monoclinic CaRh₂O₄ [P2₁/m] by DFT-r2SCAN => magnetization M 0.00 μ_B/atom
orthorhombic CaThZr₂Sb₂ [Pmma], (001) facet by RPBE => non-dissociative N₂ adsorption energy with the RPBE functional -0.47 eV
triclinic LiSi₁₁BO₂₄ [P1] by DFT-PBEsol => volume per atom 20.7 Å³ per atom
orthorhombic NaAlSiO₄ [Pnma] by DFT-r2SCAN => formation energy -2.81 eV atom⁻¹ [lab value: NaAlSiO4 (nepheline, P63): formation enthalpy -2092.1 kJ/mol, or -3.0976 eV/atom (298.15 K)]
tetragonal TmAsO₄ [I4₁/amd] by DFT-r2SCAN => D_calc 6.78 g/cm3, signed distance to the hull of all other phases (positive above) -284 meV per atom
orthorhombic ScSeCl [Pmmn] by r2SCAN+rVV10 => D_calc 3.58 g/cm3, signed distance to the hull of all other phases (positive above) 13 meV per atom, atomisation energy per atom 4.94 eV atom⁻¹
tetragonal HfVP [I4/mmm] by DFT-r2SCAN => computed band gap 0.00 eV
tetragonal PbTiO3 [P4mm], (001) surface, another cut by r2SCAN+rVV10 (remark: perhaps lowered by a distortion) => γ_surf 2.84 J/m^2
orthorhombic VIrGe [Pnma] by DFT-r2SCAN => volume per atom 14.9 Å³ per atom
Cu form of B-substituted OFF silica containing 3 Ge by r2SCAN-D4 => −ΔE_ads(N₂) 77.2 kJ/mol, −ΔE_ads(CO₂) 45.3 kJ/mol, D_calc 1.92 g/cm3, diameter of the largest sphere that can pass through the pores 5.7 Å
monoclinic KAlTe₂ [C2/c] by DFT-HSE06 => computed band gap 2.84 eV
cubic CsPbBr₃ by r2SCAN+rVV10 => formation energy -1.46 eV atom⁻¹
Zr5CuSn3 [P63/mcm], (10-10) surface by DFT-r2SCAN => electron work function 4.31 eV
MoS2: monolayer MoS2 with 1 Cl and 1 H added, and 1 S removed, structure fb4b77 by our DFT code (PBEsol) => E − E_start -0.42 eV
Lu2NI2F [P-4m2], (001) surface by r2SCAN+rVV10 => γ_surf 0.14 J/m^2
F–Si–O–Si–NH2 dimers at −1% strain by DFT-PBE => E_strain + E_steric -0.17 eV per dimer, ionisation potential 4.90 eV
ZrRhAs [Pnma] by DFT-r2SCAN => magnetization M 0.00 μ_B/atom
HfO2: monoclinic HfO2 with 2 O added, in charge state −2, structure 6408fd by our DFT code (PBEsol) => E − E_start -0.30 eV
CsTh2N3 [P-3m1] by r2SCAN+rVV10 => magnetization M 0.00 μ_B/atom
hexagonal Hf₂ZrB₆ [P6/mmm] by DFT-r2SCAN => computed band gap 0.00 eV
orthorhombic Cu₂Zn [Immm] by DFT-r2SCAN => D_calc 8.82 g/cm3, signed distance to the hull of all other phases (positive above) 5 meV per atom, atomisation energy per atom 3.16 eV atom⁻¹, Fermi-level density of states 0.27 per eV per atom
⅔ F + ⅓ OH on the Si face of 3C-SiC(111) at −0.5% strain by DFT-PBEsol => grafting energy -1.05 eV per site
TlGeSbTe3 [P3m1] by r2SCAN+rVV10 => D_calc 6.98 g/cm3, signed distance to the hull of all other phases (positive above) 19 meV per atom, atomisation energy per atom 2.95 eV atom⁻¹
MoSe₂:Nb (N_Nb = 10^20 cm⁻³, T_growth = 900 °C, anion share = 0.7) by VASP (PBEsol with hybrid band edges) (remark: an upper limit) => log10 of the compensating charge density in cm⁻³ 12
monoclinic Cu₂SiTe₃ [Cc] by DFT-r2SCAN => volume per atom 26.0 Å³ per atom
cubic Pd₃ThSe₄ [Pm-3n], (110) facet by r2SCAN+rVV10 => γ_surf 0.78 J/m^2
tetragonal TlPbOBr [P4/nmm] by HSE06+D3 => formation energy -0.91 eV atom⁻¹
ScZrS3 [P3m1] by DFT-r2SCAN => formation energy -1.90 eV atom⁻¹
cubic Y₂OsHg [Fm-3m], (110) facet by r2SCAN+rVV10 => γ_surf 1.40 J/m^2
rhombohedral Zr₂PTe₂ [R-3m] by vdW-DF3-opt2 => magnetization M 0.00 μ_B/atom
AcTe [Pm-3m], (211) surface by DFT-PBE => γ_surf 0.60 J/m^2
rhombohedral Nb₂CCl₂ [R-3m] by rev-vdW-DF2 => magnetization M 0.00 μ_B/atom